Calculated properties

formula	symmetry	functional	volume [Å³/atom]
Ba₆PS₃Cl₂	C2/m	r²SCAN+rVV10	32.8
ordered Cs₁.₅Na₁.₅Bi	P3m1	r²SCAN+rVV10	44.1